r2SCAN+rVV10 predicts that Cl adsorbed on clean Si(100)-p(2×2) with tilted dimers, 1.7 atoms/nm² (periodic surface cell, 1.18 nm² in area) (remark: this method missed its lab check on level shifts) has a valence band edge of the slab, referenced to the vacuum level of -5.60 eV and a slab EC relative to the vacuum level of -5.05 eV.
r2SCAN+rVV10 predicts that the etch step (*O)3Si(SH) + HCl(g) → (*O)2SiCl(SH) + *OH (HCl breaking the Si-O back bond) on hydroxylated α-cristobalite SiO2(101) (4.9 OH/nm², single silanols) (simulation box with 1.63 nm² in-plane area) has an E_HOMO (slab, before reaction, vs. vacuum) of -7.30 eV, a vacuum-aligned LUMO level of the starting slab of -1.63 eV and an out-of-plane dipole change per cell at the transition state (relative to the surface before reaction, positive outwards) of -0.28 e Å.